the complex between the products TiH2Br2 and HBr of the gas-phase TiHBr3 + H2 protolysis (singlet spin state) was studied in ωB97X-D3(BJ), where its Ti–Br separation for the bond that undergoes scission in the reaction equals 2.69 Å, its Mayer bond order of the reaction's scissile Ti–Br bond equals 0.41, its length of the hydrogen–hydrogen bond that breaks during the reaction equals 2.59 Å, its Mayer BO for the H-H bond that undergoes cleavage equals 0.00, its Ti–H separation for the bond created by the reaction equals 1.66 Å and its Mayer bond order (MBO) of the Ti–H bond created during the reaction equals 0.85.
Within ωB97X-D3(BJ), the TiBr3Cl + HCl → TiBr2Cl2 + HBr TS (protolysis, gas phase) (S = 0 pathway) is found to have a length of the breaking Ti–Br bond of 2.64 Å, a Mayer bond index of the breaking Ti···Br bond of 0.65, a length of the breaking H–Cl bond of 1.54 Å, a Mayer bond index of the breaking H···Cl bond of 0.46, a forming Ti–Cl bond length of 2.43 Å and a Mayer bond order of the forming Ti-Cl bond of 0.69.